{"compound": "4H-SiC", "system": "Zn-for-C substitution, 4H, hexagonal carbon site, -1 charge state with 1 unpaired electron, electron-phonon scattering neglected, isotropic average", "method": "PBEsol (partly with r²SCAN force constants) + T-matrix and Boltzmann transport", "remark": "the same calculation in r2SCAN missed its lab check on dopants that give free carriers; the defect's scattering is probably a little low; leaves out scattering by the defect's spin or reorientation; rough, as its electronic state depends on the k-points; sensitive to a small gap between the defect's levels", "threshold defect concentration (lowering the lattice thermal conductivity at 300 K by 10%) [cm⁻³]": 7.6e+17, "threshold defect concentration (lowering the lattice thermal conductivity at 300 K by 50%) [cm⁻³]": 1.8e+19}
{"compound": "clean GaAs(110) surface", "system": "surface As atom (bonded to 3 Ga, and to Zn of the adsorbate; 0.2 Å below the adsorbate-free surface's top heavy atom) beside reacted ZnEt2 (split into C2H5Zn (on As) and C2H5 (on Ga)), coverage = 0.74/nm2", "method": "PBEsol ΔSCF on r²SCAN+rVV10 geometries", "remark": "its lab check passed, but had no case like this; its calibration, in a metal, may not carry over; other products may be lower", "core-level As 3d5/2 binding energy (from the vacuum level of the adsorbate-free surface, calibrated to one measured line) [eV]": 45.85}
{"compound": "dissociative electron attachment to gas-phase C2F3 yielding F⁻ and C2F2", "system": "parent molecule: trifluorovinyl radical", "method": "B2GP-PLYP-D3(BJ)//ωB97X-D3(BJ)", "remark": "not checked against measurements", "thermochemical threshold energy at 0 K [eV]": -0.28}
{"compound": "HfO2(-111) (monoclinic, hydroxylated, 2.3 terminal OH nm⁻² + 2.3 bridging OH nm⁻²)", "system": "surface O atom (bonded to 2 H and Hf; donating an H bond to O; 0.2 Å above the adsorbate-free surface's top heavy atom) beside intact adsorbed Mo(CO)6, coverage = 0.76/nm2", "method": "HSE06 ΔSCF on r²SCAN+rVV10 geometries", "remark": "its lab check passed, but had no case like this; a bond of the surface opens", "core-level O 1s binding energy (from the vacuum level of the adsorbate-free surface, calibrated to one measured line) [eV]": 539.56, "core-level O 1s binding-energy shift (relative to the substrate's own line) [eV]": 4.37}
{"compound": "bare Mo(110) surface", "system": "C atom (bonded to 2 H, N and C) of intact adsorbed BuNH2, coverage = 0.89/nm2", "method": "r²SCAN on r²SCAN+rVV10 geometries", "Bader charge of C (ground state) [e]": 0.32, "Bader charge of C (with the core hole, counting its charge) [e]": -0.77, "adsorbate's gain of Bader electrons with the core hole (which overstates the charge transfer)": 0.43}
{"compound": "O-covered Ir(111) (0.25 ML, fcc sites, 2×2)", "system": "surface O atom (bonded to Ir, and to Si of the adsorbate; 0.8 Å above the adsorbate-free surface's top heavy atom) beside reacted trisilylamine (split into H4NSi3 (on Ir and O) and 5 × H (on Ir)), coverage = 0.98/nm2", "method": "RPBE ΔSCF on r²SCAN+rVV10 geometries", "remark": "its lab check passed, but had no case like this; other products may be lower", "core-level O 1s binding energy (from the Fermi level, calibrated to one measured line) [eV]": 529.34}
{"compound": "Si(100)-(2×1), with one H on each dimer atom", "system": "tetrakis(ethylmethylamido)hafnium adsorbed, 1.18 nm² cell", "method": "optB88-vdW//r²SCAN+rVV10", "remark": "not checked against measurements", "molecular adsorption energy (negative if bound) [eV]": -1.07}
{"compound": "an isolated pair of neutral K and Hf atoms", "system": "lowest electronic state found", "method": "scalar-relativistic r²SCAN", "highest occupied orbital energy (1.3 Å apart) [eV]": -3.29, "highest occupied orbital energy (1.4 Å apart) [eV]": -3.25, "highest occupied orbital energy (1.5 Å apart) [eV]": -3.12, "highest occupied orbital energy (1.6 Å apart) [eV]": -3.04, "highest occupied orbital energy (1.8 Å apart) [eV]": -2.69, "highest occupied orbital energy (2 Å apart) [eV]": -2.56}
{"compound": "amorphous oxide with a metal composition of In:Ga:Zn = 10:1:1", "system": "O atom (bonded to 3 In and 1 Ga; 3.28 Å from the defect) at an O vacancy (charge 0; the missing O was bonded to 3 In; nearest metals In at 1.8 Å, In at 1.8 Å, In at 3.0 Å, In at 3.2 Å and In at 3.5 Å)", "method": "r2SCAN", "remark": "not checked against measurements; a learned potential made the glass; with the core hole its sign may differ", "initial-state O 1s binding-energy shift (relative to its element's mean in the defect-free film) [eV]": 0.25, "initial-state O 1s binding-energy shift (relative to the same atom without the defect) [eV]": -0.06}
{"compound": "gaseous YCl2I", "method": "PBE0-D3(BJ)", "Y-Cl distance (centre to ligand) [Å]": 2.423, "Y-I distance (centre to ligand) [Å]": 2.813, "intrinsic atomic orbital charge on the central Y [e]": 1.22, "Bader charge on the central Y [e]": 2.10}
{"compound": "the gas-phase dissociative ionization e⁻ + C6H5Br → Ph⁺ + Br + 2 e⁻", "system": "parent molecule: bromobenzene", "method": "ωB97M-V//ωB97X-D3(BJ)", "thermochemical threshold energy at 0 K [eV]": 11.55}
{"compound": "EtOH adsorbed on α-quartz SiO2(0001) with 9.7 geminal silanols per nm²", "system": "coverage 0.70 per nm², intact", "method": "ωB97M-V//r²SCAN+rVV10", "remark": "the same calculation in r2SCAN+rVV10 missed its lab check", "adsorption energy (negative if bound) [eV]": -0.61}
{"compound": "a 7-layer stack of MoSe2 in AbA BcB CaC AbA BcB CaC AbA stacking", "system": "sites lettered from the bottom, anions in capitals", "method": "rev-vdW-DF2 with spin-orbit coupling", "remark": "not checked against measurements", "share of the valence band maximum on layer 6 from the bottom [%]": 50, "share of the valence band maximum on layer 7 from the bottom [%]": 20, "conduction band minimum relative to the vacuum above (at 0.56 of the way from Γ to K) [eV]": -4.559, "share of the conduction band minimum on layer 1 from the bottom [%]": 26, "share of the conduction band minimum on layer 2 from the bottom [%]": 39, "share of the conduction band minimum on layer 3 from the bottom [%]": 24}
{"compound": "indium gallium oxide (amorphous, 2 In per 1 Ga)", "system": "O atom (bonded to 3 In; 2.92 Å from the defect) at an O vacancy holding one H (charge -1; as H on metal; the missing O was bonded to 2 In and 1 Ga; nearest metals In at 1.4 Å, In at 1.9 Å, Ga at 2.2 Å, In at 3.4 Å and In at 3.4 Å)", "method": "HSE06 on r²SCAN geometries", "remark": "such values missed their lab check; a learned potential made the glass; metals trap two of the electrons, and in HSE06 such forms are almost never as stable as charge +1", "quadrupole coupling C_Q of ¹⁷O [MHz]": 3.05}
{"compound": "trisilylamine adsorbed on bare amorphous InGaZnO4", "system": "coverage 0.86 per nm², intact", "method": "r²SCAN+rVV10", "remark": "one small patch, and a learned potential made the glass; at best metastable, as a reacted form is lower in r2SCAN+rVV10", "shortest bond from adsorbate N to surface Zn [Å]": 2.05, "shortest bond from adsorbate Si to surface O [Å]": 1.79, "largest change in Si-N bond length on adsorption [Å]": 0.255, "largest change in Si-H bond length on adsorption [Å]": 0.096}
{"compound": "body-centred cubic tungsten (100) substrate with a thin melt-quenched TaN coating", "system": "layer coverage 44 nm⁻², mean over 2 configurations, surface supercell area 161 Å²", "method": "PBEsol + Boltzmann transport", "remark": "the same calculation in r2SCAN missed its lab check; a learned potential made the layer; the bare face reconstructs in this cell", "diffuseness 1 - p of electron scattering (share of drift momentum lost, 0 if specular)": 0.705, "added resistivity times thickness per surface of a thick film [μΩ cm nm]": 12.20}
{"compound": "isolated Ni⁰–Sr⁰ atom pair", "system": "lowest electronic state found, relative to the separated-atom limit", "method": "scalar-relativistic ωB97M-V", "remark": "not checked against measurements", "interaction energy (2 Å apart) [eV]": 0.216}
{"compound": "Ru(0001)-(1×1)-H with H in all fcc hollows", "system": "C atom (bonded to 2 N, and to Ru of the surface) of intact adsorbed 1,3-dimethylimidazol-2-ylidene, coverage = 0.99/nm2", "method": "RPBE ΔSCF on r²SCAN+rVV10 geometries", "remark": "its lab check passed, but had no case like this; at best metastable, as a reacted form is lower", "core-level C 1s binding energy (from the Fermi level, calibrated to one measured line) [eV]": 285.94}
{"compound": "initially clean Ni(100) after adsorption of 12.5 S atoms per nm²", "system": "0.96 nm^2 surface supercell", "method": "r²SCAN+rVV10", "remark": "a rebuilt layer, which a real surface needn't reach; this coverage is unstable against its neighbours, or a lower structure was missed", "mean Bader charge before the modification (surface Ni bonded to 2 S of the added atoms) [e]": 0.00, "mean Bader charge after the modification (surface Ni bonded to 2 S of the added atoms) [e]": 0.21, "mean length of the intact back bonds to Ni before the modification (surface Ni bonded to 2 S of the added atoms) [Å]": 2.435, "mean length of the intact back bonds to Ni after the modification (surface Ni bonded to 2 S of the added atoms) [Å]": 2.498}
{"compound": "the gas-phase dissociative ionization e⁻ + PHBr → PBr⁺ + H + 2 e⁻", "method": "PBE0-D3(BJ)//ωB97X-D3(BJ)", "remark": "not checked against measurements", "thermochemical threshold energy at 0 K [eV]": 12.02}
{"compound": "a-SiBCN containing 8 at.% H (Si28B24N54C8H10 cell)", "system": "one Ar atom, at the limiting constriction of one cell, ringed by 8 Si, 3 B and 11 N atoms, centre 1.98 Å from the nearest atom of the unperturbed matrix, nearest contact Ar–H at 2.27 Å", "method": "PBE0-D3(BJ) on r²SCAN+rVV10 geometries", "remark": "not checked against measurements; the glass is a bond-switching model; counted from a lower form of the glass", "barrier to diffusion (highest point of the easiest path through the glass, relative to the lowest site) [eV]": 1.69}
{"compound": "hydroxyl-terminated α-Al2O3(0001) (15.3 μ-OH/nm²)", "system": "band of the Mo-F stretch of F bonded to Mo (mixed with the bend of OH bonded to two Al; the higher in wavenumber of 2 such; one mode per cell) at the reacting site after the step O-H* + MoF6 → O-MoF5* + HF, supercell cross-section 1.4 nm²", "method": "PBEsol", "remark": "not checked against measurements; the product may have lower forms", "infrared intensity (per cell, field normal to the surface) [km/mol]": 74}
{"compound": "interstitial H in amorphous In-Zn oxide (In:Zn = 1:1)", "method": "HISS", "remark": "a learned potential made the glass; leaves out levels buried in the valence band; some of its traps are shallow in r2SCAN, and may ionise in a larger cell", "standard deviation over sites of the filled Kohn-Sham level of H (charge -1) [eV]": 0.21}
{"compound": "Co", "space_group": "Fm-3m", "system": "O migration by the interstitial mechanism, ferromagnetic, at the highest saddle for diffusion in three dimensions, O next to 4 Co", "method": "RPBE", "shortest O-Co distance [Å]": 1.81, "distance of O from the nearest ideal Co site [Å]": 1.45, "length of O's hop [Å]": 1.54}
{"compound": "gaseous TiCp(NMe2)⁺", "system": "rearranged, cation of: (cyclopentadienyl)(dimethylamido)titanium", "method": "ωB97M-V//ωB97X-D3(BJ)", "ground-state spin multiplicity": 2}
{"compound": "monoclinic ZrO2(-111) hydroxylated to 4.5 bridged OH groups/nm²", "system": "C atom (in C6H13S; bonded to 2 H, C and S) of reacted HexSH (split into C6H13S (on Zr) and H (on O)), coverage = 0.75/nm2", "method": "r²SCAN ΔSCF on r²SCAN+rVV10 geometries", "remark": "its lab check passed, but had no case like this; other products may be lower", "core-level C 1s binding energy (from the vacuum level of the adsorbate-free surface, calibrated to one measured line) [eV]": 289.40}
{"compound": "gas-phase reaction GaCl2(acac) → GaCl2 + acac", "system": "acac: acetylacetonato", "method": "a collision-limit estimate on PBE0-D3(BJ)", "remark": "not checked against measurements", "log10 of an upper bound on the high-pressure rate constant in s⁻¹ (200 °C)": -25.6, "log10 of an upper bound on the high-pressure rate constant in s⁻¹ (300 °C)": -17.4, "log10 of an upper bound on the high-pressure rate constant in s⁻¹ (400 °C)": -11.7}
{"compound": "one oxygen atom introduced into the amorphous Ru37Ta37N26 structure", "system": "ensemble average over cells, tunneling effects ignored", "method": "r²SCAN + harmonic transition-state theory", "remark": "not checked against measurements; an unconverged hop may be higher; for H in metallic glasses such barriers are mostly above the measured ones; a learned potential made the glass; may be off by several orders of magnitude", "log10 of the diffusivity in m²/s (25 °C)": -48.2, "log10 of the diffusivity in m²/s (100 °C)": -39.8, "log10 of the diffusivity in m²/s (400 °C)": -25.1}
{"compound": "oxygen vacancy near the interface of germanium (001) with GeO2", "system": "1.9 Å into the amorphous GeO2 from interface 1, total charge 0, reaction: Ge-Ge + H2 → Ge-H + H-Ge", "method": "r2SCAN", "remark": "one path at one site in one model; not checked against measurements", "energy of the initial state relative to the neutral site alone and H2 in the gas [eV]": 0.16, "energy of the transition state relative to the neutral site alone and H2 in the gas [eV]": 2.39, "energy of the final state relative to the neutral site alone and H2 in the gas [eV]": 0.65}
{"compound": "ZnCl2(100) (δ polymorph)", "system": "top Zn atom (originally bonded to 4 Cl) carrying 2 acac (the surface has 2 Cl fewer), 1.82 nm^2 surface supercell", "method": "r²SCAN+rVV10", "Bader charge of the Zn atom [e]": 1.37, "total Bader charge of the ligands [e]": -1.35, "outward displacement of the Zn atom [Å]": 0.60, "length of the Zn atom's shortest bond to the surface [Å]": 2.35, "number of the Zn atom's remaining bonds to the surface": 2}
{"compound": "GaP(110) (clean surface)", "system": "reaction InCl(g) → InCl* (adsorption of a growth species), slab area 1.25 nm² per cell", "method": "r²SCAN+rVV10", "remark": "not checked against measurements", "adsorption energy (negative if bound) [eV]": -1.27}
{"compound": "the reaction CH3C(CH2)NC(CH3)NC(CH2)CH2* → CH2C(CH2)NC(CH3)NC(CH2)CH2* + H* on Ni-terminated δ-Ni2Si(100) (axes b < a < c)", "method": "r²SCAN+rVV10//rev-vdW-DF2", "remark": "not checked against measurements", "reaction energy (each species adsorbed separately) [eV]": 0.28}